Calculated properties

We ran DFT-HSE06 on a silver-on-aluminum substitution in ordered In<sub>0.75</sub>Al<sub>0.25</sub>As (No. 215) (an ordered alloy) and found that its nearest-neighbour Ag–As distance, charge state 0 is 2.53 Å, its off-center distance of the Ag dopant, charge state 0 is 0.08 Å, its nearest-neighbour Ag–As distance, charge state -1 is 2.55 Å, its off-center distance of the Ag dopant, charge state -1 is 0.01 Å, its nearest-neighbour Ag–As distance, charge state -2 is 2.55 Å and its off-center distance of the Ag dopant, charge state -2 is 0.01 Å.

We ran DD-RSH-CAM on Ag on B's site in cubic BAs (F-43m) and found that its nearest-neighbour Ag–As distance, charge state -2 is 2.31 Å and its off-center distance of the Ag dopant, charge state -2 is 0.06 Å.